When a Ga atom (bonded to 4 O; 2.91 Å from the defect) at an O vacancy (charge +2; the missing O was bonded to 1 In, 1 Ga and 2 Zn; nearest metals In at 2.2 Å, Zn at 2.6 Å, Zn at 2.8 Å, Ga at 2.9 Å and Zn at 3.0 Å) in amorphous In-Ga-Zn oxide (In:Ga:Zn = 5:1:6) is calculated with r²SCAN (remark: such values missed their lab check; a learned potential made the glass; the structure isn't a minimum in HSE06), the ⁷¹Ga NMR quadrupolar coupling parameter C_Q is 19.5 MHz and the asymmetry η_Q of the quadrupole coupling tensor is 0.69. When gaseous GeOI2 (name: diiodooxogermanium) is calculated with r²SCAN-D4//ωB97X-D3(BJ) (remark: this method's mean absolute error is over its lab check's limit), the first vertical ionization energy is 9.64 eV. When gaseous GeH2FCl⁺ (doublet, cation of: chlorofluorogermane) is calculated with ωB97X-D3(BJ), the distance between the central Ge atom and a coordinating H atom is 1.517 Å, the germanium–fluorine distance is 1.692 Å, the germanium–chlorine distance is 2.377 Å, the angle Cl-Ge-F is 99 °, the angle Cl-Ge-H is 97 ° and the angle F-Ge-H is 113 °. We ran PBEsol + Landauer transport on fcc copper(111) electrodes sandwiching roughly 20 Å of melt-quenched TaN (the lowest in energy of 3 small samples, listed from the bottom up, close-packed rows parallel, the two leads aligned) (remark: the same calculation in r2SCAN missed its lab check on sharp joins of pure metals; a learned potential made the glass) and found that its resistance-area product is 6.53 fΩ m², its ⟨R⟩, average electron reflection probability is 87.9 % and its areal Landauer conductance is 0.1346 ×10¹⁵ S/m². We ran HSE06 ΔSCF on r²SCAN geometries on a Zn atom (neighbours O at 1.87, 2.02 and 2.31 Å; H at 1.60 Å; nearest metal Zn at 2.88 Å; 1.6 Å from the defect) at an O vacancy holding one H (charge +1; as H on metal; the missing O was bonded to 3 In and 1 Zn; nearest metals Zn at 1.8 Å, In at 2.2 Å, In at 2.3 Å, In at 2.5 Å and In at 3.6 Å) in amorphous In-Ga-Zn oxide (In:Ga:Zn = 5:1:3) (remark: not checked against measurements; a learned potential made the glass; without the cell's charged background, about 0.2 eV higher per unit of positive charge) and found that its ΔE_B(Zn 2p) with respect to the pristine-film Zn average is 0.83 eV. We ran rev-vdW-DF2//r²SCAN+rVV10 on an inhibitor layer of 1-octanethiol (bound by OctSH → C8H17S* + ½ H2) on bare TiN(100) slab (1.78 nm² cell) (remark: r2SCAN+rVV10 missed its lab check on layers' densities and losses; the layer may not be full) and found that its reaction energy per newly adsorbed molecule as the surface density rises from 5 to 5.6 molecules/nm² is -1.47 eV. When the gas-phase dissociation SiCl(NH2)3⁺ → SiCl(NH2)2 + NH2⁺ is calculated with ωB97M-V//ωB97X-D3(BJ) (remark: not checked against measurements), the energy change on dissociation at 0 K is 6.95 eV. When gaseous AlMe2Et (name: ethyldimethylaluminium) is calculated with ωB97M-V without VV10//ωB97X-D3(BJ), the molecular dipole moment is 0.10 D. We ran HSE06 on r²SCAN geometries on an O atom (bonded to 3 Ga; 2.65 Å from the defect) at interstitial H (charge -1; as H on metal; nearest metals Ga at 1.6 Å, Ga at 2.5 Å, Ga at 2.6 Å, Ga at 2.8 Å and Ga at 3.7 Å) in amorphous Ga2O3 (remark: such values missed their lab check; a learned potential made the glass; usually not the lowest form at this charge; includes a lasting rearrangement of the glass) and found that its ¹⁷O QCC (C_Q) is 6.37 MHz. When HfO2:Cd (Pca2₁, 6.25% cation-site substitution, 3.12% of O sites vacant for charge balance) (stress-free, one quasi-random Hf30Cd2O62 cell, single domain, axis 1 the long one and 3 along the polarization as counted from fluorite) is calculated with DFT-LDA (remark: not checked against measurements), the piezoelectric coefficient e33 is -1.22 C/m², the piezoelectric coefficient e31 is -0.92 C/m², the piezoelectric coefficient e32 is -1.29 C/m², the piezoelectric coefficient e15 is -0.06 C/m² and the piezoelectric coefficient e24 is 0.58 C/m². We ran ωB97M-V//ωB97X-D3(BJ) on the gas-phase DEA reaction HfCl(NH2) + e⁻ → Hf(NH2) + Cl⁻ (remark: not checked against measurements; the spin-orbit correction may lower a closed shell slightly too much) and found that its minimum energy thermochemically required for the reaction at 0 K is 1.63 eV. We ran r²SCAN ΔSCF on r²SCAN+rVV10 geometries on a C atom (bonded to 3 H and N; C-N 1.46 Å) of intact adsorbed Hf(NMe2)4 on Si3N4 (amorphous, 4.3 NH2 + 4.3 NH per nm²) (coverage 0.86 per nm²) (remark: not checked against measurements; one small patch, and a learned potential made the glass; the surface is metastable, as it has a lower form; a bond of the surface opens) and found that its C 1s binding energy shift relative to C bonded to 3 H and one N in gas-phase TDMAH is -1.73 eV, its initial-state (IS) shift of the C 1s core-electron binding energy from that of C attached to 3 H and N in gaseous Hf[N(CH₃)₂]₄ is -0.64 eV and its screening component of ΔE_B(C 1s) vs. C bound to 3 H and N in TDMAH vapor is -1.09 eV.